Computed values

r2SCAN+rVV10 gives a shorted capacitor of monoclinic (P21/c) Hf0.5Zr0.5O2 (001) between N-ended TiN(111) electrodes (8 cation planes thick, ordered alloy, clamped to the polar phase's lattice, twofold axis a along the polar phase's long axis, rock-salt TiN strained to fit the film, abrupt single-domain model) (remark: not checked against measurements; an electrode reconstructed) an absolute value of the out-of-plane field E_z in the film of 0.6 MV/cm. RPBE ΔSCF on r2SCAN+rVV10 geometries gives a C atom (bonded to 3 H and C; one of 3 alike) of intact adsorbed (3-aminopropyl)triethoxysilane on Ru(0001)-(2×2) with 0.25 ML of O in hcp sites (coverage 0.57 per nm²) (remark: its lab check passed, but had no case like this; the hole is probably overscreened in this small cell; a charge-transfer final state, so the main line may lie higher) a C 1s binding energy (referenced to the Fermi level, calibrated to one measured line) of 286.00 eV. HSE06 gives W on Hf's site next to interstitial O in monoclinic HfO2 (space group P21/c) (charge -1, spin 1/2, about C1 symmetry, nucleus: W with 8 O at 1.96 to 2.33 Å, part of the defect and with the most spin) (remark: transition-metal guests' couplings missed their lab check; much of the isotropic part may be the PAW potential's error; the PAW potential made test molecules' isotropic parts too large; the orbital term is left out, and may be large; the isotropic part lacks core polarization; in a test radical the isotropic part was over 25% off the all-electron value) an isotropic hyperfine parameter a for ¹⁸³W of -162 MHz. r2SCAN+rVV10 gives the etch step (*N)2Si(OH)2 + H2O(g) + H2O(g) → (*N)Si(OH)3 + *NH + H2O(g) (H2O breaking the Si-N back bond, with a second H2O as the proton's relay; once the site has reacted with 1 H2O; the site also has a dative bond to *NH2) on β-Si3N4(0001) with 6.0 OH and 6.0 NH per nm² (1.50 nm² cell) (remark: this method missed its lab check on barriers; a higher saddle may lie on the way; includes the relief of any strain from the step before; the saddle covers only part of the step; the surface is metastable, as it has a lower form) an activation energy E_a with respect to the adsorbed reactant state of 1.29 eV, a barrier height relative to the separated reactants of -0.03 eV and an energy barrier for the back reaction from the adsorbed product complex of 0.41 eV. r2SCAN+rVV10 predicts that the etch step (*Si)3Si(OH) + H2O(g) + NH3(g) → (*Si)2Si(OH)2 + *SiH + NH3(g) (H2O breaking the Si-Si back bond, with NH3 as the proton's relay) on (111)-oriented silicon in which every top surface atom carries one H atom (1.15 nm² cell) (remark: the saddle covers only part of the step) has a ν_imag(TS) (lower bound) of 1147 cm-1. PBEsol on r2SCAN geometries predicts that amorphous Al2SiO5 with one added Co atom (charge +3, Fermi level at mid-gap, mean over cells' lowest sites) (remark: not checked against measurements; a learned potential made the glass; charge or spin leaves the guest in some cells; this method may prefer other sites) has an incorporation energy with respect to bulk Co of 5.00 eV and an E_sol (ref. free Co atom) of -0.82 eV. HSE06 ΔSCF on r2SCAN geometries gives the H_i–Sc_Zr center in monoclinic zirconium dioxide (charge 0, atom: O with 1 H at 0.99 Å, 1 Sc at 2.19 Å, 2 Zr at 2.19 to 2.27 Å and 1 O at 2.60 Å, 1.0 Å from the defect) (remark: such values missed their lab check) a ΔE_B(O 1s) relative to the same site in the perfect lattice of 1.91 eV and a ΔE_B(O 1s) relative to the perfect-crystal O site average of 1.66 eV. r2SCAN+rVV10 predicts that a loss peak (mostly the O-H stretch of OH bonded to Ga and In) in the infrared difference spectrum (after less before, reacting groups only, field normal to the surface, 20 cm-1 line width) of the step O-H* + Si2Cl6 → O-Si(SiCl3)Cl2* + HCl (SiCl3 = trichlorosilyl) on amorphous InGaZnO4 with 6.9 OH per nm² (1.2 nm² cell) (remark: such values missed their lab check in r2SCAN+rVV10; one small patch, and a learned potential made the glass; the product may have lower forms) has a ν̃_harm of 3772 cm-1. r2SCAN gives I trapped at a vacancy of Al in NiAl (space group Pm-3m) (I next to 8 Ni and 6 Al, including the vacancy's formation, I taken from HI with release of H2, removed Al referred to the pure element) (remark: not checked against measurements) a solution energy without ZPE correction of 5.37 eV and a ZPE-corrected solution energy of 5.39 eV. PBEsol gives random substitution of rhodium by arsenic in rhodium metal (space group No. 225) (2.9 per 100 lattice sites) an rms displacement u_rms of atoms from their lattice sites of 0.03 angstrom and a largest principal lattice strain in any cell vs. the perfect crystal at the same volume (±2 points) of 0.2 %. rev-vdW-DF2 on r2SCAN+rVV10 geometries predicts that the reaction Si-O + H2 → Si-H + H-O of one molecule with one Si-O bond in amorphous-phase La2Si2O7 (at one 1.61 Å bond picked as typical, with the attacked Si bonded to 4 O, and the leaving O to 1 Si and 2 La at angles of 95° and 139° to the bond) (remark: barely checked against measurements; a learned potential made the glass; other bonds change too; probably about 0.2 eV too low, to judge by coupled cluster on molecules; the search is unsure in glasses with a metal; includes the molecule's move from another atom, where it may react more easily; the attacked bond doesn't fully break) has an E_a (from the molecule's lowest state next to the bond) of 2.20 eV. HSE06 on r2SCAN geometries gives an O atom (bonded to 1 In and 2 Zn at 1.94 to 2.08 Å) in amorphous In-Ga-Zn-O (In:Ga:Zn = 2:1:2) (defect-free, quenched sample 7) (remark: such values missed their lab check; a learned potential made the glass) an oxygen-17 quadrupolar coupling C_Q of -3.15 MHz. HSE06-D3(BJ)//r2SCAN+rVV10 gives the reaction Sb(CH3)3(g) → Sb(CH3)2* + CH3* (dissociative adsorption) at the two atoms of one dimer (bare As and bare As) on clean β2(2×4)-reconstructed GaAs(001) (the dimer is a top one, 2.55 nm² cell) (remark: not checked against measurements) a reaction energy with the separated reactants as the zero of energy, to the product of 0.58 eV and a reaction energy for the lowest-energy site found, from separated reactants to product of -0.81 eV. RPBE at r2SCAN's lattice gives the V_Si–F_O center in sinoite (disilicon dinitride oxide) (charge -2, C1 symmetry, atom: the defect's F, with 1 Si as neighbours) a highest single-atom vibrational wavenumber with all other atoms frozen of 690 cm-1. r2SCAN on HSE06 geometries gives the O_i–Hf_La center in hexagonal lanthana (space group No. 164) (charge +2, spin 1/2, about C1 symmetry, nucleus: O with 1 Hf at 2.05 Å and 3 La at 2.43 to 3.03 Å, 2.43 Å from the atom with the most spin) (remark: in a test radical the isotropic part was over 25% off the all-electron value) a ¹⁷O A_iso of -55.5 MHz and an A_dip(¹⁷O) (A∥ = A_iso + 2A_dip) of -44.0 MHz. transition-state theory on PBEsol with r2SCAN+rVV10's prefactor gives a lone Ag adatom on stepped Mg(0001) at the B step (triangular microfacet) (remark: the same calculation in r2SCAN+rVV10 missed its lab check on barriers; the adatom is metastable, as it's lower once it enters or rearranges the surface; the prefactor is assumed, and may be tenfold off; only a scale, as the barrier is under 3 kT) a k_ex,down per path (T = 25 °C) of 1.1e+12 s⁻¹, a k_ex,down per path (T = 100 °C) of 1.1e+12 s⁻¹, a k_ex,down per path (T = 250 °C) of 1.2e+12 s⁻¹ and a k_ex,down per path (T = 400 °C) of 1.2e+12 s⁻¹. r2SCAN gives tungsten carbide (space group No. 187) (WC-type structure, under a constant hydrostatic tension of 2 GPa, in tension along [2-1-10], other stresses relaxed, stress and strain counted from the hydrostatic state) a transverse strain along [0001] at 30% tensile strain of -2.9 %. PW6B95-D3(BJ)//ωB97X-D3(BJ) predicts that the reactant complex of the gas-phase abstraction Rh(EtCp)(chd) + F → Rh(cyclo[C(CHCH3)CHCHCHCH])(chd) + HF (doublet; chd: 1,3-cyclohexadiene) (remark: not checked against measurements) has an enthalpy at 298 K with respect to the infinitely separated reactants of -240.1 kJ mol⁻¹. HSE06 gives the S_N–Ga_Al center in aluminum nitride (charge 0, spin 1/2, about Cs symmetry, nucleus: Al with 4 N at 1.89 to 1.92 Å, 2.64 Å from the atom with the most spin, mean of 2 alike) (remark: the sign means little, as η is near 1) an aluminum-27 nuclear quadrupole coupling eQV_zz/h of -2.00 MHz and an asymmetry parameter of the electric-field-gradient (EFG) tensor of 0.99. rev-vdW-DF2 predicts that an ordered monolayer of the carboxylic acid C7H6O2 (R-COOH → RCOO* + ½ H2, R = phenyl) on bare Re(0001) (4.36 molecules per nm², 2 per cell) (remark: not checked against measurements; a ring has leant over, and binds through its carbons) has an average reaction energy per adsorbate (uncoated surface and gas as reference, negative = favourable) of -1.81 eV and a SAM formation energy per area vs the unfunctionalized surface and gas-phase precursor (favorable when negative) of -7.9 eV/nm². r2SCAN predicts that an O atom (bonded to 2 In, 1 Ga and 1 Zn at 1.84 to 2.30 Å) in amorphous In-Ga-Zn-O (In:Ga:Zn = 2:1:3) (defect-free, quenched sample 7) (remark: such values missed their lab check; a learned potential made the glass) has an oxygen-17 quadrupolar coupling C_Q of 2.10 MHz and an EFG tensor asymmetry of 0.88. PBEsol predicts that an adsorbed zinc cluster of 5 atoms on single-layer MoS2 (lowest form found, unreacted with the surface) (remark: the same calculation in r2SCAN+rVV10 missed its lab check; a larger cell may hold a lower, longer shape) has an E_b = [n E_adatom/slab − E_cluster/slab − (n − 1) E_slab]/n of 0.38 eV, a ΔE for detaching one adatom to infinite separation on the surface of 0.55 eV, an energy per atom above the bulk-metal reference of 1.05 eV, an E_b = (E_slab + n E_atom − E_cluster/slab)/n of 0.54 eV and a ΔE of fission into supported clusters of size 3 and 2 of 0.70 eV. ωB97M-V with measured sublimation enthalpies and rev-vdW-DF2's formation energy of the solid gives the reaction Mo(CO)6(g) + 4 Si2Cl6(g) → MoSi2(s) + 6 SiCl4(g) + 6 CO(g) (remark: this method missed its lab check) a ΔH(298 K) of reaction of -0.08 eV. rev-vdW-DF2 gives the Ni(CO)4* → Ni(CO)3* + CO* step on a mixed Ni/Si-terminated NiSi(111) slab carrying 4.3 co-adsorbed I per nm² (1.16 nm² cell) a transition-state Ni–C bond length for the bond being broken of 2.70 angstrom, a ν_imag of the transition state (magnitude, slab frozen) of 30 cm-1, a transition-state net Bader charge of the adsorbate of -2.16 e and a zero-point energy correction to the forward activation energy of -0.01 eV. RPBE on r2SCAN geometries gives Mg on Pt's site at the top of the slip by 1/6[11-2] on (111) in Pt (space group Fm-3m) (remark: not checked against measurements) a segregation energy at the site closest to the fault plane (negative = bound) of -0.021 eV and a segregation energy at the lowest-energy site near the fault (negative = bound) of -0.068 eV. r2SCAN ΔSCF on r2SCAN+rVV10 geometries predicts that a Hf atom (bonded to 4 O, and to 3 N of the surface) of intact adsorbed Hf(OMe)4 on NH-terminated TiN(111) (1 ML of NH on the sites of the next N layer) (coverage 1.08 per nm²) (remark: not checked against measurements; an idealized termination; less sure for a transition metal in a compound) has a core-level Hf 4f7/2 binding-energy shift (relative to Hf bonded to 4 O in gaseous Hf(OMe)4, after adding the adsorbate-free surface's work function) of -3.16 eV, an initial-state part of the Hf 4f7/2 shift (relative to Hf bonded to 4 O in gaseous Hf(OMe)4, after adding the adsorbate-free surface's work function) of -1.19 eV and a final-state (screening) part of the Hf 4f7/2 shift (relative to Hf bonded to 4 O in gaseous Hf(OMe)4, after adding the adsorbate-free surface's work function) of -1.97 eV. HISS predicts that an O vacancy with added H near the interface of monoclinic HfO2(001) on amorphous SiO2 (1.5 Å into the monoclinic HfO2 from interface 1) (remark: one site in one model; the defect moves or rebonds away from this site; includes a wider rearrangement of the stack; not checked against measurements) has a dissociation energy for release of a free H atom, defect charge q = -1 in both initial and final states of 3.27 eV and a binding energy (positive if bound) relative to a free H atom (Fermi level at the CBM of monoclinic HfO2) of 2.70 eV. RPBE-D3(0) on r2SCAN+rVV10 geometries gives a single H atom on free-standing monolayer 1H-WS2 with two S vacancies, one per face, as close together as possible (remark: r2SCAN+rVV10 missed the one such barrier measured; only between two bound sites, not for getting free; leaving the opening costs more; partly strain, at r2SCAN+rVV10's lattice constant) an energy barrier from its landing spot through the sheet to the opposite side of 0.59 eV. LAK on r2SCAN geometries predicts that an O atom (bonded to 4 In; 3.63 Å from the defect) at an O vacancy (charge 0; the missing O was bonded to 4 In; nearest metals In at 1.9 Å, In at 2.0 Å, In at 2.4 Å, In at 2.5 Å and In at 3.6 Å) in In2O3 with an amorphous structure (remark: such values missed their lab check; a learned potential made the glass; it may ionize in a larger cell) has an oxygen-17 quadrupolar coupling C_Q of 1.34 MHz. r2SCAN ΔSCF on HSE06 geometries gives an O atom (bonded to 2 Si at 1.65 to 1.67 Å with an angle of 138°; 2.4 Å from the defect's centre; 0.1 Å into the Si0.75Ge0.25 from the Si0.75Ge0.25/SiO2 interface at the channel's upper face) at a Si dangling bond (backed by one Ge, one O and one Si) with added Br (charge 0; 0.2 Å into the Si0.75Ge0.25 from the Si0.75Ge0.25/SiO2 interface at the channel's upper face) in a stack of Si0.75Ge0.25(001) channel strained to Si with HfO2/SiO2 as gate dielectric (remark: atoms' shifts narrowly missed their lab check; one small model of the interface; the alloy is an ordered stand-in; includes this model's interface dipole) an O 1s BE shift vs. the mean BE inside defect-free a-SiO2 on the channel's top surface of -0.83 eV. r2SCAN gives interstitial Be in Mo3Si (space group Pm-3n) (remark: not checked against measurements) an E_sol(Be) vs. bulk Be of 4.56 eV. HSE06 predicts that Al on Si's site next to B on C's site in 4H-SiC (space group P63mc) (4H polytype, charge +1, spin 1/2, on the hexagonal site of Si and the quasi-cubic site of C, about Cs symmetry, nucleus: Si with 4 C at 1.88 to 1.89 Å, 4.74 Å from the atom with the most spin, mean of 2 alike) (remark: this charge is never the stable one; probably depends on the cell's size; rough, as it's sensitive to the k-mesh; the isotropic part lacks core polarization) has an A_iso(²⁹Si) of 11.9 MHz and a ²⁹Si dipolar hyperfine coupling T (A∥ = a_iso + 2T) of -2.17 MHz.